Calculated properties

## amorphous GeSe, reaction Ge-Ge + NH3 → Ge-NH2 + H-Ge of one molecule with one Ge-Ge bond, at one 2.5 Å bond picked for a low transition state and for a low product, with the attacked Ge bonded to 3 Se and 1 Ge, and the leaving Ge to 4 Ge at angles of 82°, 107° and 112° to the bond
r²SCAN+rVV10 results
remark: a learned potential made the glass
zero-point correction to the energy of the molecule beside the bond before it reacts (relative to the free gas and the empty glass): 0.11 eV
zero-point correction to the transition-state energy (relative to the free gas and the empty glass): -0.08 eV
zero-point correction to the reaction energy (from the free gas and the empty glass): -0.03 eV

## surface reaction Hf(NH₂)F₂(ads) + H(ads) → Hf(NH₂)F(ads) + HF(ads) on Hf/N-terminated HfN(100)
rev-vdW-DF2 results
remark: this method missed its lab check; freeing the products takes more than this barrier; only an estimate, as no saddle converged; a reactant or product has no intact minimum
activation barrier from the separately adsorbed reactants: 2.54 eV

## HF-adsorbed aminated monoclinic HfO₂(001) (7.6 HF/nm² on a surface with 3.8 bridging NH₂/nm² and 3.8 bridging OH/nm²), removal of one surface atom as H2O(g), 1.05 nm² surface cell
HSE06//r²SCAN+rVV10 results
remark: not checked against measurements; a rebuilt layer, which a real surface needn't reach; an upper bound; the starting surface has a lower form
removal energy (at the easiest site found, with any ligands taken from the surface): 1.72 eV

## θ-Al2O3 (C2/m), Hf on Al's site next to Si on Al's site, in its lowest form at each charge
HSE06 results
remark: the supercell may bias an open shell's anisotropy; not checked against measurements
transition level above the valence band top at a hydrostatic volume change of -1.5% (0/-1): 6.085 eV
transition level above the valence band top at a hydrostatic volume change of +1.5% (0/-1): 6.059 eV
transition level above the valence band top at -2% biaxial strain in the (001) plane (0/-1): 6.120 eV
transition level above the valence band top at +2% biaxial strain in the (001) plane (0/-1): 6.013 eV
transition level above the valence band top at -1% strain under uniaxial stress along [100] (0/-1): 6.096 eV
transition level above the valence band top at +1% strain under uniaxial stress along [100] (0/-1): 6.051 eV

## β-Ga2O3 (C2/m), Tc on Ga's site, charge +3, spin 1/2, on the Ga site with 4 O at a mean 1.84 Å, about Cs symmetry, nucleus: Ga with 6 O at 1.87 to 2.18 Å, 3.35 Å from the atom with the most spin
r²SCAN on HSE06 geometries results
remark: the isotropic part lacks core polarization; in a test radical the isotropic part was over 25% off the all-electron value
isotropic ⁶⁹Ga hyperfine coupling a: 13.2 MHz
axial ⁶⁹Ga hyperfine coupling b (A∥ = a + 2b): 1.40 MHz

## dried amorphous SiO2, with strained, exposed Si and 1.4 free OH per nm², C atom (bonded to 3 H and C; 2.2 Å above the adsorbate-free surface's top heavy atom) of intact adsorbed iPrOH, coverage 0.69 per nm²
PBEsol ΔSCF on r²SCAN+rVV10 geometries results
remark: not checked against measurements; one small patch, and a learned potential made the glass; the surface is metastable, as it has a lower form; at best metastable, as a reacted form is lower
core-level C 1s binding-energy shift (relative to C bonded to 3 H and C in gaseous iPrOH, a mean over 2 such atoms): 1.25 eV

## Si(100)-2×1 surface with one NH₂ and one H per dimer and all NH₂ groups aligned on one side of the row, reaction N-H* + ZrCp(NMe2)3 → N-Zr(C5H5)(NMe2)2* + HNMe2 (first ligand exchange), 1.18 nm² supercell
HSE06-D3(BJ)//r²SCAN+rVV10 results
remark: r2SCAN+rVV10 missed its lab check on barriers
activation barrier (from the adsorbed state): 0.48 eV
transition-state energy (relative to the separated reactants): -0.33 eV
reverse barrier (from the adsorbed products): 0.59 eV
overall barrier (largest rise from any state to a later one, desorption included): 0.48 eV

## TiSi₂ (Cmcm), interstitial iridium diffusion, cell edges ordered a < c < b
PBEsol on r²SCAN geometries results
remark: not checked against measurements
migration barrier (within the (010) plane): 3.17 eV
upper bound on the migration barrier (in all three dimensions): 4.27 eV
solution energy at the highest saddle (against bulk Ir): 4.17 eV

## SiH₂I₂ on PF₃-covered, Si-terminated Mo₃Si(110) (PF₃ coverage 3.7 nm⁻²), surface cell area 1.35 nm²
rev-vdW-DF2 results
remark: this method missed its lab check on clean surfaces; the layer rearranges into a higher form than its reference, and a lower one may exist; an adsorbed state may be short-lived; it may split as it lands
change in adsorption energy from the clean surface (positive if weaker): 0.90 eV

## amorphous In-Ga oxide (In:Ga = 2:1), Ga atom (bonded to 4 O; to 5 O without the defect; 2.15 Å from the defect) at an O vacancy (charge +2; the missing O was bonded to 2 In and 2 Ga; nearest metals In at 2.1 Å, Ga at 2.2 Å, In at 2.2 Å, Ga at 2.5 Å and Ga at 3.7 Å)
HSE06 on r²SCAN geometries results
remark: such values missed their lab check; a learned potential made the glass
quadrupole coupling C_Q of ⁷¹Ga: 20.1 MHz

## monoclinic ZrO2 (P21/c), Ga on Zr's site next to Nb on Zr's site, charge -1, spin 1/2, about C1 symmetry, nucleus: Ga with 5 O at 1.93 to 2.09 Å, part of the defect, 3.15 Å from the atom with the most spin
PBEsol on HSE06 geometries results
remark: the sign means little, as η is near 1
quadrupole coupling eQVzz/h of ⁶⁹Ga: 14.8 MHz

## an extra Mo atom in amorphous Ta2O5, charge +5, mean over cells
r²SCAN results
remark: not checked against measurements; a learned potential made the glass; a lower path may be missing; a saddle is unconfirmed
barrier to migrate 10 Å from its lowest site: 3.27 eV

## amorphous HfO2 on amorphous InGa3Zn2O8, added Si atom (bonded to 4 O at 1.62 to 1.66 Å; 3.0 Å into the amorphous InGa3Zn2O8 from the interface) at Si on Ga's site with added H (charge +2; 1.8 Å into the amorphous InGa3Zn2O8 from the interface) in a stack
HSE06 results
remark: one small model of the interface; includes a wider rearrangement of the stack
intrinsic-atomic-orbital (IAO) charge of Si (ground state): 1.71 e

## C (Fd-3m), Ge on C's site next to interstitial H, net spin 0 μB at charge +1 and 1 μB at charge 0
HISS results
remark: it has rearranged away from the named sites; the pair isn't bound at some charges; such values missed their lab check
vertical emission energy if radiative (electron capture at charge +1): 3.66 eV
vertical photoionization energy (electron release from charge 0): 4.54 eV
vertical emission energy if radiative (hole capture at charge 0): 1.48 eV
vertical photoionization energy (hole release from charge +1): 2.36 eV

## uncharged aqueous species [Pt(C₂H₃O₂)(OH)₃(H₂O)₂], octahedral, singlet, ligand bound by 1 carboxyl O; ligand, in any protonation state: acetate
ωB97M-V/SMD//B3LYP-D4 with no outer waters results
intrinsic atomic orbital charge on Pt: 1.72 e
intrinsic atomic orbital charge on the acetate ligand: -0.56 e
mean intrinsic atomic orbital charge per hydroxide ligand: -0.49 e
mean intrinsic atomic orbital charge per water ligand: 0.16 e
intrinsic atomic orbital charge on the most positive H: 0.451 e

## one Au adatom on 6% biaxially tensile-strained free-standing monolayer 1H-MoS₂ with two S vacancies, one on each face, as near as they can be, activated state for permeation through the membrane
r²SCAN+rVV10 results
distance from the sheet's mid-plane: 1.44 Å
Bader charge of Au: -0.47 e
Hirshfeld moment of Au: 0.06 μB
net spin moment: 1 μB
shortest Au-Mo distance: 2.67 Å
deformation energy of the sheet: 0.41 eV

## Zn4SeS3 (P-43m), Ir on Zn's site, an ordered alloy
r²SCAN with HSE06 band edges results
remark: spin-orbit coupling matters here, and is left out; less sure for a partly filled d or f shell; the host's gap may be too narrow
transition level above valence band (+2/+1): 0.45 eV
transition level below conduction band (+2/+1): 2.58 eV
transition level above valence band (+1/0): 1.00 eV
transition level below conduction band (+1/0): 2.03 eV
transition level above valence band (0/-1): 2.34 eV
transition level below conduction band (0/-1): 0.70 eV

## thermal ALD of Ir on Ir(211) from Ir(hfac)(CO)2, then H2, doses: 10 Pa for 2 s then 100 Pa for 10 s, with 5 s purges, hfac: hexafluoroacetylacetonate
a mean-field microkinetic model on RPBE//rev-vdW-DF2 (worse than guessing on published processes) results
remark: this model missed its lab check; every site acts as a step edge in the model; the precursor already loosens a ligand as it lands; the model has no sink for the precursor's carbon, so any that stays limits growth; self-limited growth
net Ir growth per cycle (200 °C): 2.7 atoms/nm²
net Ir growth per cycle (300 °C): 3.0 atoms/nm²
net Ir growth per cycle (400 °C): 2.6 atoms/nm²

## amorphous InGaZnO4 with 6.9 OH per nm², reaction OH* + HCOOH → O2CH* + H2O (surface group's replacement), 1.16 nm² cell
r²SCAN+rVV10 results
remark: not checked against measurements; no saddle was found; one patch of a glass that a learned potential made; the barrier from the intact adsorbed state is unknown
activation barrier (from the start of the path): 0.00 eV
overall barrier (largest rise from any state to a later one, desorption included): 0.82 eV

## T-phase (P4mm) BaTiO₃ (001) layer between two grounded Pt (001) contacts, 17 cation planes thick, ending in BaO, fcc Pt strained to fit the film, abrupt single-domain model, with Pb in place of all the outermost cations at its top interface, polarized away from the top interface, at the interface that the polarization points toward
r²SCAN+rVV10 results
remark: not checked against measurements
areal density of contacts from the film's Ba to the electrode's Pt: 31.8 per nm²
shortest length of contacts from the film's Ba to the electrode's Pt: 3.15 Å
mean length of contacts from the film's Ba to the electrode's Pt: 3.97 Å

## GaSe/HfSSe van der Waals heterostructure with GaSe below and HfSSe above, AbbA CbA stacked, HfSSe sequence Se-Hf-S from the bottom, bottom-up stacking notation, uppercase anions, strained into a commensurate 1×1 cell
LDA results
remark: not checked against measurements
energy relative to AbbA BaC stacking: -19.35 meV per unit cell
interlayer spacing between the facing atomic planes: 2.944 Å
electrostatic potential step (vacuum above minus below): -33.2 mV
interlayer shear mode of rigid layers: 16.9 cm-1
interlayer breathing mode of rigid layers: 28.6 cm-1

## 4H-SiC (P63mc), Sc on C's site, 4H polytype, hexagonal (h) C site, charge +3, 2 unpaired electrons, Sc relaxed off the site, like an interstitial beside a vacancy, no free-carrier scattering, 1e20 defects/cm³
r²SCAN + T-matrix and Boltzmann transport results
remark: this method missed its lab check on dopants that give free carriers; the defect's scattering is probably a little low; leaves out scattering by the defect's spin or reorientation
mean phonon-defect scattering rate (2 THz): 1.1 ns⁻¹
mean phonon-defect scattering rate (3 THz): 9.0 ns⁻¹
mean phonon-defect scattering rate (4 THz): 100 ns⁻¹
mean phonon-defect scattering rate (6 THz): 150 ns⁻¹
mean phonon-defect scattering rate (8 THz): 220 ns⁻¹
mean phonon-defect scattering rate (12 THz): 220 ns⁻¹

## RhAl (Pm-3m), Re migration by the vacancy mechanism, on Al's site, paired with a vacancy of Al
r²SCAN results
Bader charge of Re (in the lowest state): 0.22 e
magnetic moment of Re (in the lowest state): 1.55 μB
relaxation volume (in the lowest state): -1.0 Å³
shortest Re-Rh distance (in the lowest state): 2.59 Å
shortest Re-Al distance (in the lowest state): 2.95 Å

## AlTi (P4/mmm), random distribution of interstitial nitrogen, N_defects/N_sites = 5.9/100
PBEsol results
density of states at the Fermi level: 0.79 states/(eV atom)